{"compound": "Pb2Ge3S2Se3", "space_group": "R3m", "system": "at 0.5 GPa", "method": "PET-OMat-S (machine-learned potential)", "remark": "without LO-TO splitting", "highest Γ-point phonon frequency [cm⁻¹]": 236}
{"compound": "LaClBrI", "space_group": "R3m", "method": "rVV10", "harmonic mean of the directional hole effective masses [mₑ]": 0.692, "Hill shear modulus [GPa]": 4.24, "Hill-averaged Young's modulus [GPa]": 12.06, "elastic stiffness coefficient c11 [GPa]": 56.15, "elastic stiffness coefficient c12 [GPa]": 54.60}
{"compound": "BaAuNaTeSe", "space_group": "P2", "method": "DFT-PBEsol", "atomic volume [A^3/atom]": 32}
{"compound": "AlGa2In2As5", "space_group": "I-4m2", "system": "+1.6% isotropic strain within the (001) plane", "method": "DFT-PBEsol", "remark": "without LO-TO splitting", "highest Γ-point phonon frequency [cm⁻¹]": 348}
{"compound": "AuMgCsSeS", "space_group": "C2/m", "method": "DFT-PBEsol", "average high-frequency dielectric constant": 5.184, "isotropically averaged refractive index n(λ → ∞)": 2.277}
{"compound": "PtNiGeSi", "space_group": "Pmc21", "method": "DFT-HSE06", "atomic volume [A^3/atom]": 14}
{"compound": "NiCu2", "space_group": "P-3m1", "method": "DFT-HSE06", "DOS near E_F (about ±0.2 eV) [states/eV per atom]": 0.403, "mean Fermi velocity ⟨v_F⟩ [10⁵ m/s]": 7.007}
{"compound": "Pd2B", "space_group": "Pnnm", "method": "DFT-HSE06", "frequency of the lowest Γ-point optical mode (negative values denote imaginary frequencies) [cm⁻¹]": 99.01}
{"compound": "BiF3", "space_group": "Cmcm", "method": "DFT-r2SCAN", "calculated bandgap [eV]": 5.5}
{"compound": "TlPtTa", "space_group": "F-43m", "method": "PET-OMat-S (machine-learned potential)", "Hill shear modulus [GPa]": 53.26, "Hill-averaged Young's modulus [GPa]": 142.4, "elastic stiffness coefficient c11 [GPa]": 204.4, "elastic stiffness coefficient c12 [GPa]": 116.5, "elastic stiffness coefficient c44 [GPa]": 60.59, "ν (Hill average)": 0.337}
{"compound": "LaTaO4", "space_group": "Cmc21", "system": "+1.5% biaxial strain in the (100) plane", "method": "SG4", "calculated bandgap [eV]": 3.5}
{"compound": "ordered Pt3Si0.5Ge0.5", "space_group": "I-42m", "method": "DFT-r2SCAN", "atomic volume [A^3/atom]": 15}
{"compound": "CuCd2GaTe4", "space_group": "I-4", "method": "PET-MAD-S 1.6 (machine-learned potential)", "Hill shear modulus [GPa]": 17.78, "Hill-averaged Young's modulus [GPa]": 47.06, "elastic stiffness coefficient c11 [GPa]": 59.57, "elastic stiffness coefficient c12 [GPa]": 37.64, "elastic stiffness coefficient c13 [GPa]": 37.25, "elastic stiffness coefficient c33 [GPa]": 56.99}
{"compound": "LiNiBa2", "space_group": "R3m", "method": "PBEsol+DMFT", "maximum dynamically screened moment of a d shell in the paramagnetic state [μB]": 0.050, "maximum short-time (τ = 0) d-shell moment [μB]": 0.845, "ratio of the quasiparticle effective mass to the band mass": 1.065}
{"compound": "ordered In0.25Ga0.75P", "space_group": "Pm", "system": "at 3 GPa", "method": "DFT-HSE06", "a-axis length [Å]": 6.403, "b-axis length [Å]": 3.878, "c [Å]": 6.744, "crystal density [g/cm3]": 4.441, "average nearest-neighbour interatomic distance [Å]": 2.358, "min. In–1NN distance [Å]": 2.470}
{"compound": "AgNi3Co2", "space_group": "P4/mmm", "system": "(001)-plane biaxial strain: +1.5%, cell clamped out of plane", "method": "rVV10", "net spin moment [Bohr magnetons per atom]": 0.9}
{"compound": "BaMgCu2Al2", "space_group": "P-3m1", "method": "DFT-HSE06", "frequency of the lowest Γ-point optical mode (negative values denote imaginary frequencies) [cm⁻¹]": 73.37}
{"compound": "zinc blende BeS", "space_group": "F-43m", "system": "+1% isotropic strain within the (110) plane", "method": "DFT-PBEsol", "remark": "without LO-TO splitting", "highest Γ-point phonon frequency [cm⁻¹]": 572}
{"compound": "BiSnCu", "space_group": "P6_3mc", "method": "DFT-PBEsol", "bulk modulus B_0 [GPa]": 58}
{"compound": "Ti2CuGe", "space_group": "P4/mmm", "system": "-0.5% biaxial strain in the (001) plane", "method": "optB88-vdW", "remark": "without LO-TO splitting", "highest Γ-point phonon frequency [cm⁻¹]": 301}
{"compound": "CuSr2O2Se", "space_group": "P4/mmm", "method": "OFR2", "DOS near E_F (about ±0.4 eV) [states/eV per atom]": 0.244}
{"compound": "Fe3Al2Si", "space_group": "P4/mmm", "method": "DFT-PBEsol", "remark": "doubtful: it relaxed to a cell whose proportions differ from the given one's by over 8%", "elastic stiffness coefficient c13 [GPa]": 146.2, "elastic stiffness coefficient c33 [GPa]": 328.6, "elastic stiffness coefficient c44 [GPa]": 156.0, "largest atomic spin magnetic moment [μB]": 0.635, "ν (Hill average)": 0.250, "polycrystalline P-wave velocity [km s⁻¹]": 7.803}
{"compound": "LaYCN2O2", "space_group": "P3m1", "method": "WC", "remark": "doubtful", "electron effective mass [mₑ]": 1.45}
{"compound": "MgSr7Si4", "space_group": "P-43m", "method": "PBEsol+D3(BJ)", "remark": "doubtful: the gap is so narrow that the bands may be inverted", "harmonic mean of the directional hole effective masses [mₑ]": 0.638}
{"compound": "LuAc3O6", "space_group": "Cm", "method": "DFT-r2SCAN", "bulk modulus B_0 [GPa]": 82}
{"compound": "Ag6Mg4SrBa", "space_group": "P6/mmm", "system": "+1.5% isotropic strain within the (10-10) plane", "method": "OFR2", "DOS near E_F (about ±0.4 eV) [states/eV per atom]": 0.469}
{"compound": "Al2Ag2Se3S", "space_group": "C2", "method": "rMS-RPBEl", "mixing energy relative to AgAlSe2 and AgAlS2 in the I-42d structure [meV per atom]": 3.602}
{"compound": "CdPb2O2I2", "space_group": "C2/m", "method": "optPBE-vdW", "harmonic mean of the directional hole effective masses [mₑ]": 1.246}
{"compound": "HgSbAs", "space_group": "R3m", "method": "DFT-PBEsol", "Debye temperature derived from elastic moduli [K]": 141.0}
{"compound": "ScRbF2BrCl", "space_group": "I4/mmm", "method": "DFT-PBEsol", "bulk modulus B_0 [GPa]": 43}
{"compound": "HfSnS2Te2", "space_group": "P3m1", "method": "HSE06+D3(BJ)", "heat of formation [eV/atom]": -0.8}
{"compound": "NbTaBaO6", "space_group": "Cm", "system": "-0.75% uniaxial strain parallel to [001]", "method": "RS-DDH", "calculated direct band gap [eV]": 6.141}